Relaxed structures from a DFT study of Si on As's site at the As core of the Lomer edge dislocation in GaAs (F-43m)

They can include metastable forms and reference structures, such as a clean host or a free molecule. Learned potentials proposed many of the starting structures, and made any amorphous part.

The defect in the dipole's cell (As279Ga280Si, net moment 0.5 μB), relaxed in r2SCAN:
560
Lattice="19.9079 -20.1493 -2.0116 19.9108 20.1493 1.9971 0 0 16.0337" pbc="T T T"
Ga 19.949 -18.003 -0.009
As 22.044 -16.565 -0.011
As 18.073 -16.509 -0.01
Ga 24.44 -12.283 -0.011
Ga 20.447 -12.249 -0.01
Ga 16.55 -12.142 -0.009
Ga 12.633 -11.979 -0.007
As 26.515 -10.884 -0.011
As 18.535 -10.754 -0.009
As 22.459 -10.813 -0.011
As 10.617 -10.672 -0.005
As 14.64 -10.677 -0.008
Ga 8.626 -6.674 -0.002
Ga 12.601 -6.674 -0.008
Ga 16.504 -6.563 -0.009
Ga 20.375 -6.475 -0.01
Ga 24.389 -6.461 -0.011
Ga 28.546 -6.32 -0.011
Ga 32.508 -6.322 -0.012
As 10.615 -5.364 -0.004
As 6.722 -5.224 -0.002
As 14.507 -5.224 -0.006
As 18.359 -5.037 -0.008
As 22.32 -5.027 -0.009
As 26.363 -4.985 -0.012
As 34.689 -4.987 -0.014
Si 30.527 -4.864 -0.01
Ga 9.393 -1.241 -0.005
Ga 11.828 -1.243 -0.003
Ga 5.548 -0.823 -0.003
Ga 15.677 -0.822 -0.006
Ga 1.536 -0.742 -0.002
Ga 19.694 -0.742 -0.007
Ga 23.733 -0.699 -0.009
Ga 37.32 -0.699 -0.015
Ga 27.82 -0.642 -0.012
Ga 33.234 -0.641 -0.014
Ga 30.528 -3.422 1.934
As 19.552 -19.402 1.995
Ga 18.294 -15.095 1.994
Ga 22.261 -15.142 1.994
As 20.331 -13.672 1.994
As 24.349 -13.739 1.992
As 16.476 -13.519 1.996
Ga 18.539 -9.361 1.995
Ga 22.466 -9.365 1.993
Ga 26.515 -9.391 1.995
Ga 30.525 -9.389 1.993
Ga 10.616 -9.33 1.999
Ga 14.633 -9.332 1.996
As 8.606 -8.015 2.002
As 12.627 -8.016 1.997
As 16.583 -7.932 1.996
As 20.477 -7.9 1.994
As 24.471 -7.93 1.991
As 28.508 -7.874 1.976
Ga 10.609 -4.033 1.999
Ga 6.836 -3.863 2.003
Ga 14.388 -3.863 1.997
Ga 18.165 -3.625 1.996
Ga 22.137 -3.595 1.993
Ga 26.231 -3.521 1.981
Ga 34.823 -3.521 1.979
As 8.786 -2.517 1.998
As 12.437 -2.518 2.002
As 5.113 -2.214 2.001
As 16.113 -2.214 1.998
As 20.051 -2.146 1.997
As 24.061 -2.117 1.994
As 36.99 -2.117 1.989
As 28.228 -2.027 1.999
As 32.826 -2.027 1.997
Ga 8.184 1.908 1.999
Ga 13.04 1.907 2.001
Ga 4.054 2.098 2.002
Ga 17.174 2.096 1.998
Ga 21.191 2.145 1.997
Ga 25.129 2.204 1.994
Ga 35.925 2.205 1.987
Ga 28.793 2.676 1.989
Ga 32.257 2.673 1.988
As 10.614 3.104 2
As 6.241 3.465 1.999
As 14.988 3.461 2.001
As 19.095 3.581 2
As 23.068 3.639 1.998
As 26.771 3.932 1.994
As 34.279 3.93 1.99
As 30.526 4.275 1.992
Ga 8.606 7.724 2
Ga 12.628 7.723 2
Ga 16.7 7.864 2
Ga 20.694 7.898 1.999
Ga 24.592 8.007 1.996
Ga 28.51 8.171 1.994
As 10.617 9.247 1.999
As 14.627 9.264 2
As 18.682 9.333 1.999
As 22.606 9.394 1.997
As 26.503 9.472 1.996
Ga 24.636 13.585 1.997
Ga 16.756 13.688 1.998
Ga 20.767 13.673 1.998
As 18.823 15.121 1.997
As 22.781 15.111 1.996
Ga 19.949 -18.003 3.999
As 22.043 -16.565 3.998
As 18.074 -16.508 3.999
Ga 24.438 -12.286 3.998
Ga 20.447 -12.249 3.998
Ga 16.549 -12.142 4
Ga 12.633 -11.979 4.002
As 26.513 -10.888 3.996
As 18.535 -10.754 3.999
As 22.458 -10.813 3.997
As 10.617 -10.672 4.004
As 14.64 -10.677 4
Ga 8.625 -6.674 4.006
Ga 12.601 -6.674 4.001
Ga 16.506 -6.563 4
Ga 20.379 -6.476 3.998
Ga 24.392 -6.469 3.994
Ga 28.483 -6.386 3.986
Ga 32.569 -6.387 3.986
As 10.615 -5.364 4.004
As 6.72 -5.225 4.006
As 14.509 -5.224 4.002
As 18.363 -5.037 4
As 22.326 -5.027 3.998
As 26.366 -4.977 3.991
As 34.686 -4.978 3.989
As 30.526 -4.851 3.996
Ga 9.393 -1.241 4.003
Ga 11.828 -1.243 4.005
Ga 5.547 -0.823 4.006
Ga 15.678 -0.823 4.002
Ga 1.536 -0.742 4.006
Ga 19.695 -0.742 4.001
Ga 23.733 -0.7 3.997
Ga 37.32 -0.699 3.991
Ga 27.815 -0.629 3.988
Ga 33.241 -0.628 3.985
As 7.745 0.525 4.003
As 13.482 0.523 4.006
As 3.673 0.695 4.006
As 17.556 0.693 4.003
As 21.588 0.746 4.001
As 25.622 0.823 4.002
As 35.432 0.824 3.994
As 29.28 1.34 3.995
As 31.767 1.336 3.994
Ga 10.615 4.635 4.004
Ga 6.407 4.91 4.004
Ga 14.823 4.907 4.005
Ga 18.878 5.005 4.003
Ga 22.847 5.053 4.002
Ga 26.68 5.304 3.997
Ga 34.373 5.302 3.994
Ga 30.527 5.574 3.996
As 8.583 6.212 4.003
As 12.649 6.211 4.003
As 16.79 6.406 4.004
As 20.81 6.474 4.003
As 24.665 6.631 4
As 28.518 6.837 3.998
As 32.536 6.837 3.995
Ga 14.629 10.757 4.006
Ga 18.676 10.781 4.003
Ga 22.603 10.788 4.002
Ga 26.509 10.817 4
As 16.672 12.218 4
As 20.664 12.247 4.001
As 24.558 12.216 4.001
As 12.635 12.274 3.987
Ga 22.974 16.524 4
Ga 19.006 16.554 4
As 21.09 18.003 4
As 19.55 -19.403 6.003
Ga 18.295 -15.094 6.003
Ga 22.26 -15.143 6.002
As 20.331 -13.672 6.002
As 24.348 -13.741 6.001
As 16.476 -13.519 6.004
Ga 18.539 -9.361 6.003
Ga 22.465 -9.368 6.001
Ga 26.508 -9.397 6
Ga 10.616 -9.33 6.008
Ga 14.633 -9.332 6.004
As 8.606 -8.015 6.01
As 12.627 -8.016 6.006
As 16.584 -7.932 6.004
As 20.478 -7.9 6.003
As 24.471 -7.93 6
As 28.514 -7.879 5.998
Ga 10.609 -4.033 6.008
Ga 6.835 -3.863 6.011
Ga 14.388 -3.863 6.005
Ga 18.167 -3.626 6.004
Ga 22.14 -3.597 6.002
Ga 26.232 -3.526 5.996
Ga 34.822 -3.527 5.994
Ga 30.528 -3.38 6
As 8.786 -2.517 6.006
As 12.438 -2.518 6.011
As 5.112 -2.215 6.01
As 16.115 -2.214 6.007
As 20.054 -2.147 6.005
As 24.066 -2.118 6.002
As 36.986 -2.118 5.996
As 28.228 -2.024 5.998
As 32.826 -2.025 5.996
Ga 8.183 1.908 6.008
Ga 13.041 1.906 6.009
Ga 4.053 2.098 6.01
Ga 17.175 2.096 6.007
Ga 21.192 2.145 6.005
Ga 25.128 2.205 6.004
Ga 35.925 2.206 5.997
Ga 28.793 2.679 5.997
Ga 32.257 2.675 5.997
As 10.614 3.103 6.008
As 6.241 3.464 6.007
As 14.988 3.46 6.009
As 19.096 3.581 6.008
As 23.068 3.639 6.007
As 26.77 3.934 6.002
As 34.28 3.931 5.999
As 30.526 4.277 6.001
Ga 8.604 7.719 6.008
Ga 12.63 7.719 6.008
Ga 16.702 7.861 6.009
Ga 20.695 7.898 6.007
Ga 24.593 8.007 6.005
Ga 28.511 8.171 6.002
As 10.617 9.241 6.005
As 14.629 9.26 6.007
As 18.683 9.332 6.007
As 22.606 9.394 6.006
As 26.503 9.472 6.004
Ga 24.634 13.585 6.005
Ga 16.752 13.679 6.004
Ga 20.763 13.672 6.005
As 18.816 15.121 6.004
As 22.778 15.11 6.004
Ga 19.949 -18.004 8.008
As 22.043 -16.566 8.006
As 18.074 -16.509 8.006
Ga 24.438 -12.286 8.005
Ga 20.447 -12.25 8.007
Ga 16.549 -12.142 8.008
Ga 12.633 -11.978 8.011
As 26.514 -10.888 8.005
As 18.535 -10.754 8.008
As 22.458 -10.813 8.006
As 10.617 -10.672 8.012
As 14.64 -10.677 8.009
Ga 8.625 -6.674 8.014
Ga 12.601 -6.674 8.009
Ga 16.507 -6.563 8.008
Ga 20.379 -6.477 8.007
Ga 24.389 -6.471 8.006
Ga 28.475 -6.386 8.005
Ga 32.578 -6.387 8.005
As 10.615 -5.364 8.012
As 6.72 -5.225 8.014
As 14.509 -5.224 8.01
As 18.363 -5.037 8.008
As 22.326 -5.028 8.007
As 26.364 -4.977 8.005
As 34.688 -4.978 8.003
As 30.527 -4.86 8.008
Ga 9.393 -1.241 8.011
Ga 11.828 -1.243 8.013
Ga 5.546 -0.823 8.014
Ga 15.679 -0.823 8.011
Ga 1.534 -0.743 8.015
Ga 19.697 -0.743 8.009
Ga 23.736 -0.702 8.007
Ga 37.317 -0.701 8.001
Ga 27.826 -0.631 8.005
Ga 33.23 -0.63 8.003
As 7.744 0.525 8.011
As 13.482 0.522 8.014
As 3.672 0.694 8.014
As 17.557 0.693 8.011
As 21.591 0.745 8.009
As 25.627 0.819 8.008
As 35.427 0.82 8.001
As 29.279 1.344 8.004
As 31.767 1.339 8.003
Ga 10.616 4.632 8.013
Ga 6.406 4.908 8.012
Ga 14.824 4.905 8.013
Ga 18.879 5.004 8.012
Ga 22.847 5.054 8.01
Ga 26.68 5.305 8.007
Ga 34.372 5.303 8.003
Ga 30.527 5.575 8.005
As 8.582 6.21 8.012
As 12.649 6.209 8.012
As 16.791 6.404 8.013
As 20.81 6.474 8.012
As 24.665 6.631 8.009
As 28.518 6.838 8.007
As 32.536 6.838 8.004
Ga 10.618 10.744 8.011
Ga 14.635 10.751 8.011
Ga 18.677 10.779 8.011
Ga 22.602 10.788 8.01
Ga 26.509 10.817 8.009
As 16.672 12.217 8.01
As 20.663 12.247 8.01
As 24.558 12.216 8.009
As 12.629 12.269 8.009
Ga 22.972 16.523 8.009
Ga 19.003 16.552 8.008
As 21.087 18.002 8.008
As 19.552 -19.402 10.012
Ga 18.294 -15.095 10.012
Ga 22.261 -15.142 10.01
As 20.331 -13.672 10.01
As 24.348 -13.741 10.009
As 16.476 -13.519 10.013
Ga 18.539 -9.361 10.012
Ga 22.465 -9.368 10.01
Ga 26.508 -9.398 10.011
Ga 10.615 -9.33 10.016
Ga 14.633 -9.332 10.013
As 8.606 -8.015 10.019
As 12.627 -8.016 10.014
As 16.584 -7.932 10.013
As 20.478 -7.9 10.012
As 24.471 -7.93 10.011
As 28.514 -7.88 10.011
Ga 10.609 -4.033 10.016
Ga 6.835 -3.863 10.019
Ga 14.388 -3.863 10.014
Ga 18.167 -3.626 10.013
Ga 22.14 -3.597 10.013
Ga 26.232 -3.526 10.014
Ga 34.822 -3.527 10.012
Ga 30.528 -3.378 10.016
As 8.786 -2.517 10.015
As 12.438 -2.518 10.019
As 5.112 -2.215 10.018
As 16.115 -2.214 10.015
As 20.054 -2.147 10.014
As 24.066 -2.118 10.013
As 36.986 -2.118 10.007
As 28.227 -2.024 10.014
As 32.827 -2.024 10.011
Ga 8.183 1.907 10.016
Ga 13.041 1.905 10.017
Ga 4.053 2.097 10.018
Ga 17.175 2.095 10.015
Ga 21.192 2.144 10.014
Ga 25.128 2.205 10.012
Ga 35.925 2.206 10.005
Ga 28.793 2.679 10.011
Ga 32.257 2.675 10.01
As 10.614 3.102 10.017
As 6.241 3.463 10.016
As 14.988 3.459 10.018
As 19.096 3.58 10.016
As 23.068 3.639 10.014
As 26.77 3.933 10.011
As 34.28 3.931 10.007
As 30.526 4.277 10.009
Ga 8.603 7.716 10.016
Ga 12.631 7.715 10.016
Ga 16.703 7.86 10.017
Ga 20.695 7.897 10.016
Ga 24.593 8.007 10.013
Ga 28.51 8.171 10.011
As 10.617 9.238 10.016
As 14.628 9.26 10.016
As 18.682 9.332 10.016
As 22.606 9.394 10.014
As 26.503 9.472 10.013
Ga 24.634 13.585 10.014
Ga 16.755 13.677 10.015
Ga 20.763 13.671 10.014
As 18.816 15.121 10.014
As 22.777 15.11 10.013
Ga 19.95 -18.003 12.016
As 22.044 -16.565 12.015
As 18.073 -16.509 12.016
Ga 24.438 -12.285 12.014
Ga 20.446 -12.25 12.015
Ga 16.549 -12.143 12.017
Ga 12.633 -11.979 12.019
As 26.513 -10.887 12.015
As 18.535 -10.754 12.016
As 22.458 -10.814 12.014
As 10.617 -10.672 12.02
As 14.64 -10.677 12.017
Ga 8.625 -6.673 12.023
Ga 12.601 -6.674 12.018
Ga 16.506 -6.563 12.017
Ga 20.379 -6.477 12.016
Ga 24.392 -6.468 12.017
Ga 28.483 -6.387 12.022
Ga 32.57 -6.387 12.021
As 10.615 -5.364 12.021
As 6.72 -5.225 12.023
As 14.509 -5.224 12.019
As 18.363 -5.037 12.017
As 22.326 -5.027 12.017
As 26.366 -4.976 12.019
As 34.686 -4.978 12.018
As 30.527 -4.853 12.016
Ga 9.393 -1.241 12.02
Ga 11.828 -1.243 12.022
Ga 5.547 -0.823 12.022
Ga 15.678 -0.823 12.019
Ga 1.536 -0.742 12.023
Ga 19.695 -0.742 12.018
Ga 23.732 -0.7 12.018
Ga 37.32 -0.7 12.012
Ga 27.815 -0.63 12.025
Ga 33.241 -0.628 12.021
As 7.745 0.525 12.02
As 13.481 0.522 12.023
As 3.674 0.695 12.022
As 17.556 0.693 12.02
As 21.588 0.746 12.018
As 25.621 0.823 12.016
As 35.432 0.824 12.008
As 29.279 1.34 12.013
As 31.768 1.336 12.012
Ga 10.616 4.632 12.021
Ga 6.406 4.908 12.02
Ga 14.824 4.905 12.021
Ga 18.879 5.004 12.02
Ga 22.848 5.053 12.019
Ga 26.68 5.304 12.016
Ga 34.373 5.302 12.012
Ga 30.527 5.574 12.014
As 8.582 6.21 12.021
As 12.649 6.209 12.021
As 16.791 6.405 12.022
As 20.81 6.474 12.02
As 24.665 6.631 12.017
As 28.518 6.837 12.015
As 32.536 6.837 12.012
Ga 10.618 10.743 12.021
Ga 14.635 10.751 12.021
Ga 18.678 10.779 12.021
Ga 22.602 10.788 12.019
Ga 26.509 10.817 12.017
As 16.672 12.217 12.021
As 20.663 12.247 12.019
As 24.558 12.216 12.018
As 12.63 12.268 12.022
Ga 22.972 16.523 12.018
Ga 19.003 16.552 12.019
As 21.087 18.002 12.017
As 19.552 -19.402 14.02
Ga 18.295 -15.095 14.02
Ga 22.262 -15.141 14.019
As 20.331 -13.672 14.019
As 24.349 -13.739 14.018
As 16.476 -13.519 14.021
Ga 18.539 -9.36 14.02
Ga 22.466 -9.366 14.018
Ga 26.516 -9.389 14.017
Ga 30.526 -9.389 14.015
Ga 10.616 -9.33 14.024
Ga 14.633 -9.332 14.021
As 8.606 -8.016 14.027
As 12.627 -8.016 14.022
As 16.583 -7.932 14.021
As 20.477 -7.9 14.02
As 24.471 -7.929 14.02
As 28.51 -7.873 14.034
Ga 10.609 -4.033 14.025
Ga 6.836 -3.863 14.028
Ga 14.387 -3.863 14.022
Ga 18.164 -3.625 14.021
Ga 22.135 -3.595 14.021
Ga 26.229 -3.519 14.029
Ga 34.825 -3.52 14.027
As 8.786 -2.517 14.023
As 12.437 -2.518 14.028
As 5.114 -2.214 14.027
As 16.113 -2.214 14.024
As 20.05 -2.146 14.022
As 24.059 -2.117 14.02
As 36.992 -2.117 14.015
As 28.227 -2.028 14.013
As 32.828 -2.027 14.01
Ga 8.183 1.908 14.025
Ga 13.041 1.906 14.026
Ga 4.054 2.098 14.027
Ga 17.174 2.096 14.024
Ga 21.191 2.145 14.022
Ga 25.128 2.204 14.023
Ga 35.925 2.204 14.016
Ga 28.793 2.676 14.019
Ga 32.257 2.673 14.018
As 10.614 3.103 14.026
As 6.241 3.465 14.025
As 14.988 3.46 14.027
As 19.095 3.581 14.025
As 23.068 3.639 14.023
As 26.771 3.932 14.02
As 34.279 3.93 14.016
As 30.526 4.275 14.018
Ga 8.603 7.719 14.025
Ga 12.63 7.719 14.025
Ga 16.702 7.861 14.025
Ga 20.695 7.897 14.024
Ga 24.593 8.007 14.022
Ga 28.51 8.171 14.019
As 10.617 9.241 14.027
As 14.629 9.261 14.026
As 18.683 9.332 14.025
As 22.606 9.394 14.023
As 26.503 9.472 14.021
Ga 24.634 13.585 14.022
Ga 16.753 13.68 14.026
Ga 20.763 13.672 14.023
As 18.816 15.121 14.023
As 22.778 15.11 14.022
Ga 30.531 -3.426 14.079
As 7.745 0.525 16.028
As 13.481 0.523 16.031
As 3.674 0.695 16.031
As 17.555 0.693 16.028
As 21.588 0.747 16.026
As 25.625 0.819 16.026
As 35.428 0.82 16.018
As 29.28 1.335 16.021
As 31.768 1.332 16.02
Ga 10.616 4.635 16.029
Ga 6.407 4.91 16.029
Ga 14.823 4.907 16.03
Ga 18.878 5.005 16.029
Ga 22.847 5.053 16.027
Ga 26.68 5.304 16.023
Ga 34.373 5.302 16.02
Ga 30.527 5.574 16.022
As 8.583 6.212 16.03
As 12.649 6.212 16.03
As 16.79 6.406 16.03
As 20.81 6.474 16.029
As 24.665 6.631 16.026
As 28.518 6.838 16.023
As 32.536 6.837 16.02
Ga 14.628 10.76 16.028
Ga 18.676 10.781 16.029
Ga 22.603 10.788 16.027
Ga 26.509 10.817 16.025
As 16.672 12.218 16.03
As 20.664 12.247 16.027
As 24.558 12.216 16.026
As 12.634 12.276 16.044
Ga 22.974 16.523 16.026
Ga 19.008 16.554 16.028
As 21.09 18.003 16.025
